We ran r2SCAN on La3CSb in Pnma and found that its theoretical density is 6.57 g/cm^3, its E$_{hull}$ (compound itself excluded from the hull) is 11 meV per atom, its cohesive energy E$_{c}$ is 5.15 eV/atom and its electronic density of states at the Fermi level N(E$_{F}$) is 0.40 per eV per atom.
When the (001) facet of Cd$_{4}$TiO$_{2}$F$_{8}$ in P4/nmm, tetragonal is calculated with r2SCAN+rVV10, the semilocal ionization energy is 7.97 eV and the semilocal electron affinity χ = E$_{vac}$ − E$_{C}$ is 6.25 eV.
When Gd$_{7}$TiTa$_{8}$O$_{32}$ in C2, monoclinic is calculated with r2SCAN, the V/N is 12.5 Å³ per atom.
We ran r2SCAN+rVV10 on Cs$_{2}$HgSe in Fm$\bar{3}$m, cubic and found that its ΔH$_{f}$ is -0.95 eV/atom.
We ran r2SCAN on Li6Ba8Zn2NF23 in I4/mmm and found that its net magnetic moment μ is 0.00 μB/atom.
We ran r2SCAN+rVV10 on KIr$_{4}$Al$_{3}$Sn in P4/nmm, tetragonal and found that its theoretical density is 10.57 g/cm^3, its cohesive energy E$_{c}$ is 5.85 eV/atom and its electronic density of states at the Fermi level N(E$_{F}$) is 0.27 per eV per atom.
When Ba$_{3}$Si$_{4}$Se in Pnma, orthorhombic (gap: HSE06, wavelength: 589, thickness: 500) is calculated with r2SCAN with independent particles and HSE06's gap, where absorption reaches 1 per μm (remark: by direct transitions alone, 0.12 eV above the indirect gap), the photon energy at which the absorption coefficient reaches 1 μm⁻¹ is 2.02 eV.
We ran rev-vdW-DF2 on PtBr$_{2}$F$_{2}$ in P2$_{1}$/c, monoclinic and found that its ΔH$_{f}$ is -0.81 eV/atom.
When Ni$_{34}$Zn$_{12}$N$_{11}$ in Amm2, orthorhombic is calculated with r2SCAN, the V/N is 10.4 Å³ per atom.
We ran r2SCAN on FeCoPd in P4mm, tetragonal and found that its V/N is 12.7 Å³ per atom.
When Al2Te3 in P31 is calculated with HSE06, the calculated band gap is 2.13 eV. Measurements on Al2Te3 (phase not stated) find a band gap of 2.5 eV.
When the (101) surface of LiCu2SbS4 in I-42m is calculated with r2SCAN+rVV10, the E$_{surf}$ is 0.54 J/m².
We ran HSE06 on La12AuNb3O28 in Pm and found that its ΔH$_{f}$ is -3.16 eV/atom.
When Ba8Ru7O24 in P3m1 is calculated with HSE06, the calculated band gap is 0.56 eV.
When the (100) surface of Sc13Zr2N16 in I4/mmm (slab: large) is calculated with learned potential, on a structure that it relaxed and DFT didn't, the MLIP adsorption energy of O (MLIP-relaxed structure, no DFT relaxation) is 0.84 eV.
When La2AcAl2N3 in I4/mmm is calculated with r2SCAN, the shear modulus G is 35 GPa and the E-modulus is 95 GPa.
We ran G0W0 with the Bethe-Salpeter equation (from r2SCAN) on Ca$_{2}$CdO$_{3}$ in C2/m, monoclinic (remark: estimated for the indirect exciton, with the direct one at 4.41 eV) and found that its calculated E$_{g}$^opt (G0W0+BSE) is 4.14 eV.
We ran HSE06 on BaSrF$_{4}$ in P4/mmm, tetragonal and found that its calculated band gap is 8.53 eV.
When Rh3InBi2 in P6/mmm is calculated with r2SCAN+rVV10, the V/N is 20.6 Å³ per atom.
When BaZr$_{2}$Ru$_{3}$PtAl$_{2}$ in P4/nmm, tetragonal is calculated with r2SCAN, the net magnetic moment μ is 0.00 μB/atom.
We ran HSE06 on Y$_{2}$Cu$_{2}$O$_{5}$ in Pnma, orthorhombic and found that its calculated band gap is 2.59 eV.
We ran r2SCAN+U on LuNi2O5 in Pbam and found that its bulk elastic modulus is 186 GPa.
When Sc$_{6}$GeTe$_{5}$ in C2/m, monoclinic is calculated with r2SCAN+rVV10, the net magnetic moment μ is 0.00 μB/atom.
When MgCuGa2 in P4/mmm is calculated with r2SCAN, the net magnetic moment μ is 0.00 μB/atom.